* TcUC2(0 0 1) [Pnma], 5.5 Å thick layer: rVV10+SOC density of states within about 0.2 eV of the Fermi level 1.539 states/eV per atom
* Al4Co2Ir [R-3m]: vdW-DF density of states within about 0.2 eV of the Fermi level 0.647 states/eV per atom
* CoCr2Se4 [C2/m], (001) surface, 10.9 Å film: HSE06 hybrid DFT density of states within about 0.2 eV of the Fermi level 0.149 states/eV per atom
* WRbCl6 [R-3m]: DFT (PBEsol) density of states within about 0.2 eV of the Fermi level 1.259 states/eV per atom, shear modulus (Hill average) 4.66 GPa, Young's modulus (Hill average) 12.22 GPa, elastic constant C11 14.05 GPa, elastic constant C12 8.03 GPa, elastic constant C13 6.89 GPa
* gallium(III) antimonide (GaSb), (100) surface slab, slab thickness of about 14 Å: DFT (PBEsol) density of states within about 0.2 eV of the Fermi level 0.436 states/eV per atom
* GaCuMn [P-6m2]: PBEsol+SOC density of states within about 0.2 eV of the Fermi level 0.490 states/eV per atom, largest spin moment on one atom 2.898 μB, largest orbital moment on one atom, in size 0.012 μB
* RuTa11(0 0 1) [Immm], 20.6 Å thick layer: r²SCAN+SOC density of states within about 0.2 eV of the Fermi level 1.018 states/eV per atom
* Pt4Rh5Fe(1 0 1) [P4/mmm], 10.7 Å thick layer: DFT (PBEsol) (remark: not the ground state) density of states within about 0.2 eV of the Fermi level 1.651 states/eV per atom, spin polarisation near the Fermi level 4.01 %, largest spin moment on one atom 2.856 μB
* Fe3Ni2 [Pmna], (001) surface, 11.3 Å film: r2SCAN meta-GGA density of states within about 0.2 eV of the Fermi level 0.686 states/eV per atom, spin polarisation near the Fermi level -61.74 %, largest spin moment on one atom 3.000 μB
* Ag2ScY3 [P4/mmm]: DFT-LDA density of states within about 0.2 eV of the Fermi level 1.053 states/eV per atom
* Os2YSi2(1 0 0) [I4/mmm], 6.2 Å thick layer: DFT (PBEsol) density of states within about 0.2 eV of the Fermi level 0.806 states/eV per atom
* Au2Ta3(0 0 1) [I4/mmm], 7.6 Å thick layer: DFT (PBEsol) density of states within about 0.2 eV of the Fermi level 0.973 states/eV per atom
* Ta2CrSe6 [C2/m], sheet, 2 layers: r²SCAN+rVV10 density of states within about 0.2 eV of the Fermi level 0.289 states/eV per atom, spin polarisation near the Fermi level -44.84 %, largest spin moment on one atom 2.930 μB
* Au2MnMg(1 1 0) [P4/mmm], 4.5 Å thick layer: mBEEF (remark: doubtful) density of states within about 0.2 eV of the Fermi level 0.434 states/eV per atom, spin polarisation near the Fermi level -19.43 %
* VPt4Pd2 [C2/m], (110) surface, 10.5 Å film: HSE06 hybrid DFT density of states within about 0.2 eV of the Fermi level 0.499 states/eV per atom
* KMnSb [P4/nmm], (100) surface, 6.8 Å film: DFT (PBEsol) (remark: not the ground state) density of states within about 0.2 eV of the Fermi level 0.581 states/eV per atom, spin polarisation near the Fermi level 64.21 %, largest spin moment on one atom 2.977 μB
* SnInSr2 [Fm-3m]: mBEEF density of states within about 0.2 eV of the Fermi level 0.651 states/eV per atom, mean Fermi velocity 6.603 10⁵ m/s
* LaSc5Zn4 [P4/mmm], (101) surface, 13.1 Å film: DFT (PBEsol) density of states within about 0.2 eV of the Fermi level 1.225 states/eV per atom
* In6GaBi2, (001) film, about 8 Å thick (on the ordered crystal's own axes), with Mg for the outermost In: AM05 density of states within about 0.2 eV of the Fermi level 0.491 states/eV per atom
* Mo3TaTi2(11-20) [P3m1], 9.1 Å thick layer: r²SCAN+SOC density of states within about 0.2 eV of the Fermi level 1.056 states/eV per atom
* Al3RhLa3Ge2(10-10) [P-62m], 18.7 Å thick layer: HSE06 hybrid DFT density of states within about 0.2 eV of the Fermi level 0.353 states/eV per atom
* Zn5Pd(0 1 0) [Cmmm], 11.5 Å thick layer: AM05 (remark: doubtful) density of states within about 0.2 eV of the Fermi level 0.256 states/eV per atom
* rock-salt americium monophosphide(1 1 0), 11.9 Å thick layer: PBEsol+SOC density of states within about 0.2 eV of the Fermi level 1.859 states/eV per atom, largest spin moment on one atom 5.949 μB, largest orbital moment on one atom, in size 1.200 μB
* BiSn2Zn(11-20) [R3m], 6.5 Å thick layer: DFT (PBEsol) (remark: doubtful) density of states within about 0.2 eV of the Fermi level 0.300 states/eV per atom
* YScIr [Pnma], (001) surface, 4.3 Å film: r²SCAN+rVV10 density of states within about 0.2 eV of the Fermi level 0.699 states/eV per atom
* FeLaSi3(1 0 0) [I4mm], 4.1 Å thick layer: r²SCAN+rVV10 density of states within about 0.2 eV of the Fermi level 0.383 states/eV per atom, spin polarisation near the Fermi level -38.07 %, largest spin moment on one atom 2.693 μB
* La5As4Bi [I4/mmm]: r2SCAN meta-GGA density of states within about 0.2 eV of the Fermi level 0.058 states/eV per atom
* AlNiCa, (010) surface slab, around 8 Å in thickness, indices relative to the ordered structure's axes: HSEsol density of states within about 0.2 eV of the Fermi level 0.317 states/eV per atom
* PtRu6(1 0 0) [C2/m], 4.4 Å thick layer: HSE06 hybrid DFT density of states within about 0.2 eV of the Fermi level 1.091 states/eV per atom
* Hf2Nb2Zn [I4/mmm]: DFT (PBEsol) density of states within about 0.2 eV of the Fermi level 0.986 states/eV per atom, shear modulus (Hill average) 53.08 GPa, Young's modulus (Hill average) 141.0 GPa, elastic constant C11 206.6 GPa, elastic constant C12 106.3 GPa, elastic constant C13 108.5 GPa
* PtEuGe3(1 0 0) [I4mm], 8.9 Å thick layer: r2SCAN meta-GGA (remark: doubtful) density of states within about 0.2 eV of the Fermi level 0.821 states/eV per atom
* YbRu2Ge2 [I4/mmm], (100) surface, 10.5 Å film: DFT-LDA (remark: doubtful) density of states within about 0.2 eV of the Fermi level 0.555 states/eV per atom